Simulation summary

When inward diffusion of nitrogen at the Si-terminated (021) surface of C49 TiSi2 (axes a < c < b, the most weakly bound atom of an adsorbed layer of 4.9 N atoms/nm² (4 per cell), with the others left on the surface, from its most stable site up to 2.37 Å deep to that 2.37 to 4.73 Å deep) is calculated with BEEF-vdW + harmonic transition-state theory on rescaled rev-vdW-DF2 geometries and vibrations (remark: not checked against measurements; the real surface would probably be partly covered by its own adatoms), the log10 of the rate constant in s⁻¹ (200 °C) is -15.8, the log10 of the rate constant in s⁻¹ (300 °C) is -10.8 and the log10 of the rate constant in s⁻¹ (400 °C) is -7.3.
When an O vacancy near the interface of monoclinic HfO2(001) on amorphous SiO2 (0.8 Å into the monoclinic HfO2 from interface 2, total charge 0, reaction: among the atoms of the O vacancy + H2, a step that forms Hf-H) is calculated with r2SCAN+rVV10 (remark: one path at one site in one model; not checked against measurements), the energy of the final state relative to the neutral site alone and H2 in the gas is -2.20 eV.
We ran r2SCAN on HSE06 geometries on Ag on Ga's site in wurtzite GaN in P63mc (charge -1, spin 1/2, about C3v symmetry, nucleus: Ag with 4 N at 2.14 to 2.20 Å, part of the defect, 2.14 Å from the atom with the most spin) (remark: transition-metal guests' couplings missed their lab check; the orbital term is left out, and may be large) and found that its isotropic ¹⁰⁷Ag hyperfine coupling a is 68.9 MHz and its axial ¹⁰⁷Ag hyperfine coupling b (A∥ = a + 2b) is -26.0 MHz.
When an O atom (bonded to 2 In and 1 Ga; 2.81 Å from the defect) at an O vacancy holding one H (charge +1; as H on metal; the missing O was bonded to 2 In and 2 Zn; nearest metals Zn at 2.0 Å, In at 2.3 Å, In at 2.3 Å, Zn at 3.0 Å and Zn at 3.1 Å) in amorphous In-Ga-Zn-O (In:Ga:Zn = 2:1:3) is calculated with HSE06 on r2SCAN geometries (remark: such values missed their lab check; a learned potential made the glass), the quadrupole coupling C_Q of ¹⁷O is 3.99 MHz.
We ran PBEsol on the band of the bend of OH bonded to Hf and Si (mixed with the Si-O stretch of OH bonded to Si; bend of OH bonded to Si; the higher in wavenumber of 2 such; 2 modes per cell) at the reacting site before the step Hf-O-H* + HfCl4 → Hf-O-HfCl3* + HCl (earlier: HfCl4 binds at O-H and loses Cl as HCl, then H2O replaces the grafted group's Cl with OH, releasing HCl (three times)) on α-cristobalite SiO2(101) with a single-silanol density of 4.9 nm⁻² (1.6 nm² surface cell) (remark: not checked against measurements; rough, from few k-points) and found that its infrared intensity (per cell, summed over both in-plane directions) is 360 km/mol.
When the gas-phase protonolysis Zr(N(CH3)2)4 + N2H4 → Zr(N(CH3)2)3(NH2NH) + HN(CH3)2 is calculated with PW6B95-D3(BJ)//ωB97X-D3(BJ) (remark: the same calculation in ωB97M-V missed its lab check on transition metals' reaction enthalpies), the reaction enthalpy at 298 K is -27.3 kJ/mol.
When the reaction O-H* + O-SnI3* → (O)2SnI2* + HI (later ligand exchange; following O-H* + SnI4 → O-SnI3* + HI; the grafted Sn is bonded to one O and one OH of the surface) on hydroxylated rutile-SnO2(110) carrying 4.7 terminal OH nm⁻² and 4.7 bridging OH nm⁻² (1.29 nm² supercell) is calculated with HSE06-D3(BJ)//r2SCAN+rVV10 (remark: r2SCAN+rVV10 missed its lab check on barriers; a lower path may exist; sensitive to the slab's thickness; the saddle may be that of another motion), the activation barrier is 1.22 eV, the reverse barrier (largest rise from a minimum to a saddle) is 0.03 eV and the overall barrier (largest rise from any state to a later one, desorption included) is 1.57 eV.
When 1.4×10²¹ cm⁻³ Se-doped GaAlAs2 (P-4m2 host, As-site dopant fraction 6.25%) (chemically ordered alloy, periodic neutral impurities, r2SCAN lattice of the undoped host, spin-orbit coupling neglected) is calculated with TASK on r2SCAN geometries (remark: not checked against measurements), the band velocity relative to the undoped band's (corrected for the array's band folding, at the Fermi surface) is 0.98, the spectral weight kept by the unfolded band (at the Fermi surface) is 95 %, the share of the band on Se (at the Fermi surface) is 4.4 % and the share of the band on the replaced atom before doping (at the Fermi surface) is 2.5 %.
When the etch step *RuO + *Cl → RuOCl(g) (the Ru is an adatom, and takes Cl from the terrace) on Ru(10-10) with 1.1 Cl per nm² on its terrace (0.92 nm² cell) is calculated with RPBE//r2SCAN+rVV10 (remark: not checked against measurements; its electronic state is in doubt; r2SCAN+rVV10's magnetism here may be an artefact; the saddle may be that of another motion), the activation barrier is 0.41 eV and the reverse barrier (from the adsorbed products) is 0.35 eV.
When a Ga atom (bonded to 4 O; 3.44 Å from the defect) at interstitial H (charge -1; as H on metal; nearest metals Zn at 1.7 Å, Zn at 1.8 Å, In at 3.0 Å, Ga at 3.0 Å and In at 3.2 Å) in amorphous In-Ga-Zn-O (In:Ga:Zn = 2:1:2) is calculated with r2SCAN (remark: such values missed their lab check; a learned potential made the glass; usually not the lowest form at this charge), the quadrupole coupling C_Q of ⁷¹Ga is 9.6 MHz and the field-gradient asymmetry η is 0.68.
When N_O in the TiN(111)/m-HfO2(001)/TiN(111) stack (in monoclinic HfO2, 8.4 Å from the outermost electrode layer at interface 1, site with 3 Hf nearest neighbours, areal density 6.3×10¹³ cm⁻²) is calculated with LAK (remark: one site in one model), the number of Bader electrons that the electrode gains from the defect is 0.04 and the Bader charge of the N atom is -1.71 e.
We ran r2SCAN+rVV10 on the etch step (*Si)3Si(OH) + HBr(g) → (*Si)2SiBr(OH) + *SiH (HBr breaking the Si-Si back bond) on Si(111), with one OH on each top Si atom (1.15 nm² cell) (remark: its k-points omit Γ, so the gap may be too wide) and found that its highest occupied level of the slab (before the step, relative to vacuum) is -4.56 eV, its lowest unoccupied level of the slab (before the step, relative to vacuum) is -3.26 eV, its highest occupied level of the slab (after the step, with any gaseous product gone, relative to vacuum) is -4.94 eV and its lowest unoccupied level of the slab (after the step, with any gaseous product gone, relative to vacuum) is -3.56 eV.
When the etch step (*GeH)(*Si)2Si(OH) + H2O(g) + H2O(g) → (*Si)2Si(OH)2 + *GeH2 + H2O(g) (H2O breaking the Si-Ge dimer bond, with a second H2O as the proton's relay) on Si0.5Ge0.5(100) surface with OH on the Si atom and H on the Ge atom of every dimer, on alternating sides of the dimer row (initial d(Si–O) = 1.66 Å, d(Si–Si) = 2.35 and 2.36 Å, d(Si–Ge) = 2.47 Å at the reacting Si, 2.47 Å bond cleaved, 1.22 nm² supercell) is calculated with HSE06-D3(BJ)//r2SCAN+rVV10 (remark: its k-points omit Γ, so the gap may be too wide; one random arrangement of the alloy), the lowest unoccupied level of the slab (after the step, with any gaseous product gone, relative to vacuum) is -3.12 eV.
We ran optB88-vdW//rev-vdW-DF2 on the reaction TiBr* → Ti* + Br* on Al-terminated Al3Ti(110) precovered with 5.7 Al(CH3) per nm² (1.4 nm² cell) (remark: the same calculation in rev-vdW-DF2 missed its lab check on clean surfaces' barriers; the layer rearranges into a lower form than its reference; the layer has a lower arrangement that the search missed; the barrier may be too high, as the path starts above the reactants' lowest state; the saddle has no imaginary mode on a rigid slab; counts from the reactant's rearranged layer; the top may be too high, as its layer is in a higher form than the reactant's; the search may have missed a lower arrangement of the layer) and found that its activation barrier from the adsorbed reactant is 1.41 eV.
When O vacancy close to the In0.5Ga0.5As(110)/Al2O3 interface (1.8 Å into the amorphous Al2O3 from interface 2, the lower (110) face of In0.5Ga0.5As against Al2O3, at a site bonded to 3 Al) is calculated with r2SCAN (remark: one site in one model; shallow levels aren't counted), the stable charge across the gap of In0.5Ga0.5As is 0.00 e.
When outward diffusion of H at the stepped Mo(321) surface (the most weakly bound atom of an adsorbed layer of 10.8 H atoms/nm² (6 per cell), with the others left on the surface, from its most stable site 2.15 to 4.3 Å deep to that up to 2.15 Å deep) is calculated with r2SCAN+rVV10 on rescaled rev-vdW-DF2 geometries (remark: not checked against measurements; not the effective barrier, as the route passes a lower minimum that would trap the atom), the energy of the saddle point relative to the starting site (without zero-point energy) is 0.33 eV.
When Si2H6* + F* ⟶ SiH3SiH2* + HF* over the Si-terminated tetragonal-phase WSi2(112) slab precovered with 14.5 F atoms per nm² (supercell area of 1.24 nm²) is calculated with rev-vdW-DF2 (remark: the layer has a lower arrangement that the search missed; the surface itself rearranges; the layer rearranges into a higher form than its reference, and a lower one may exist; may include a further rebuilding of the surface), the Si-H distance in the transition state (breaking bond) is 1.86 Å, the H-F distance in the transition state (forming bond) is 1.17 Å, the magnitude of the transition state's imaginary frequency (rigid slab) is 880 cm-1, the net Bader charge on the adsorbate in the transition state is -0.16 e and the zero-point correction to the forward barrier is -0.09 eV.
When a free-standing (101) slab of tetragonal (P42/nmc) HfO2 with 6 cation layers (Miller indices referred to the 3.6 × 3.6 × 5.2 Å cell, 2 H2O per face, 2 La_Hf + 1 V_O per 45 Å² surface cell, dopants in the middle layers) is calculated with one-shot HSE06 on r2SCAN+rVV10 orbitals and geometries (remark: not checked against measurements; the doped film is only metastable), the solution energy (taking up hexagonal La2O3 and giving off monoclinic HfO2) is -0.192 eV per La.
We ran r2SCAN on r2SCAN+rVV10 geometries on a surface Co atom (bonded to 9 Co, and to Zn of the adsorbate; level with the adsorbate-free surface's top heavy atom; one of 3 alike) beside the adsorbed product of the step ZnEt* → Zn* + Et* (earlier: ZnEt2 dissociates at its bond to Et) on bare Co(0001) (coverage 1.19 per nm²) (remark: the product may have lower forms) and found that its Bader charge of Co (ground state) is -0.09 e, its Bader charge of Co (with the core hole, counting its charge) is -0.17 e, its local spin moment of Co (ground state) is 1.77 μB and its local spin moment of Co (with the core hole) is 0.45 μB.
When an H atom (neighbours Ga at 1.60 Å (which has 4 O), Zn at 1.82 Å (5 O); nearest O at 2.41 and 2.47 Å) at interstitial H (charge -1; as H on metal; nearest metals Ga at 1.6 Å, Zn at 1.8 Å, Ga at 2.9 Å, Ga at 3.2 Å and Zn at 3.2 Å) in amorphous GaZnO_x (Ga/Zn = 2/1) is calculated with LAK on r2SCAN geometries (remark: such values missed their lab check, which had only other elements; a learned potential made the glass; usually not the lowest form at this charge), the quadrupole coupling C_Q of ²H is 0.079 MHz and the field-gradient asymmetry η is 0.18.
We ran r2SCAN on r2SCAN+rVV10 geometries on a surface S atom (bonded to Ge, and to W of the adsorbate; 0.1 Å above the adsorbate-free surface's top heavy atom) beside the adsorbed product of the step S-H* + WF6 → S-WF5* + HF on Ge(100)(2×1) with 0.5 ML SH and 0.5 ML H paired on each dimer, with SH confined to one side of the row (adsorbate coverage of 0.78 per nm²) (remark: the product may have lower forms; less sure, as electrons probably drifted into a level that the hole pulls down) and found that its Bader charge of S (with the core hole, counting its charge) is -0.45 e.
When a substitutional Os impurity at the Si site in 4H-SiC (4H polytype, charge -1, spin 1/2, on the hexagonal site of Si, about Cs symmetry, nucleus: Os with 4 C at 2.00 to 2.06 Å, part of the defect and with the most spin) is calculated with PBEsol on HSE06 geometries (remark: transition-metal guests' couplings missed their lab check; much of the isotropic part may be the PAW potential's error; the PAW potential made test molecules' isotropic parts too large; the orbital term is left out, and may be large; the isotropic part lacks core polarization), the isotropic ¹⁸⁹Os hyperfine coupling a is -21.6 MHz.
When a substitutional Ti impurity at the Mo site in molybdenite (MoS2) in P63/mmc, #194 (overall spin moment 0 μB when the defect charge is 0, 1 μB when it is -1) is calculated with HISS (remark: such barriers missed their lab check, and real ones can be far lower), the Marcus capture barrier (hole capture at charge -1) is 0.06 eV.
When a Ga atom (bonded to 5 O at 1.91 to 1.99 Å) in amorphous GaZnO_x (Ga/Zn = 1/2) (pristine, quenched model 6) is calculated with LAK on r2SCAN geometries (remark: such values missed their lab check; a learned potential made the glass), the quadrupole coupling C_Q of ⁷¹Ga is 10.7 MHz.
We ran HSE06 on a substitutional Sb impurity at the N site in wurtzite AlN (charge +3, spin 3/2, about C3v symmetry, nucleus: Al with 3 N at 1.82 to 1.83 Å and 1 Sb at 2.55 Å, 2.55 Å from the atom with the most spin, mean of 3 alike) (remark: the ground state is unsure; the isotropic part lacks core polarization) and found that its isotropic ²⁷Al hyperfine coupling a is -6.13 MHz and its axial ²⁷Al hyperfine coupling b (A∥ = a + 2b) is 4.16 MHz.
We ran B3LYP-D4/C-PCM with no outer waters on [MoO(C2H3O2)(OH)2(H2O)2](aq) (distorted octahedral, doublet, ligand bound by 1 carboxyl O; ligand, in any protonation state: acetate) and found that its bond length from Mo to the ligand's carboxyl O is 2.064 Å, its bond length from Mo to oxo is 1.688 Å, its shortest bond length from Mo to hydroxide is 1.916 Å, its longest bond length from Mo to hydroxide is 1.941 Å, its shortest bond length from Mo to water is 2.212 Å and its longest bond length from Mo to water is 2.407 Å.
We ran r2SCAN+rVV10 on the reaction TiCl4 → TiCl3* + Cl* (dissociative adsorption) on bare Ag(111) (1.15 nm² cell) (remark: a structure isn't fully relaxed) and found that its zero-point correction to the activation barrier (from the adsorbed state) is 0.00 eV and its zero-point correction to the transition-state energy (relative to the separated reactants) is -0.02 eV.
We ran r2SCAN+rVV10 on the reaction Si-Si + CH3OH → Si-OCH3 + H-Si of one molecule with one Si-Si bond in a-SiC:H (42 at.% H, Si40C44H60) (at one 2.47 Å bond picked as typical, with the attacked Si bonded to 3 C and 1 Si, and the leaving Si to 3 C and 1 Si at angles of 94°, 119° and 126° to the bond, before the molecule comes) (remark: the glass is a bond-switching model) and found that its Bader charge of the attacked Si is 1.96 e and its Bader charge of the leaving Si is 2.02 e.
When an O atom (bonded to 3 In and 1 Zn; 3.03 Å from the defect) at an O vacancy with one H 4.6 Å away (charge -1; as H on metal; the missing O was bonded to 3 In and 1 Zn; the metals nearest to the vacant site are In at 1.7 Å, In at 2.3 Å, In at 2.5 Å, In at 2.5 Å and Zn at 3.5 Å) in amorphous InZnO_x (In/Zn = 1/1) is calculated with LAK on r2SCAN geometries (remark: such values missed their lab check; a learned potential made the glass; it may ionize in a larger cell; metals trap two of the electrons, and in HSE06 such forms are almost never as stable as charge +1), the quadrupole coupling C_Q of ¹⁷O is 3.87 MHz.
When HfSi2 in Cmcm (C49 structure, axes c < a < b, in shear on (010) along [001], other stresses relaxed) is calculated with r2SCAN, the shear modulus (at small strain) is 112 GPa.
When one H2O molecule in vitreous Y2Si2O7 (static structure, most stable location in one simulation box, center-to-nearest-atom distance in undisturbed glass: 2.55 Å, shortest contact: H···O 1.66 Å) is calculated with r2SCAN+rVV10 (remark: a learned potential made the glass; for the intact gas, which may also react with the glass), the Bader charge of the molecule is -0.03 e, the longest bond length in the molecule is 0.999 Å, the largest displacement of an atom of the glass is 0.15 Å and the strain energy of the glass is 0.36 eV.
We ran r2SCAN on HSE06 geometries on a Lu–Nb defect pair (Lu_Hf–Nb_Hf) in baddeleyite-type HfO2 (charge +1, spin 1/2, about C1 symmetry, nucleus: Hf with 7 O at 2.06 to 2.18 Å, 2.16 Å from the atom with the most spin) (remark: the isotropic part lacks core polarization) and found that its isotropic ¹⁷⁷Hf hyperfine coupling a is -15.9 MHz and its axial ¹⁷⁷Hf hyperfine coupling b (A∥ = a + 2b) is -0.54 MHz.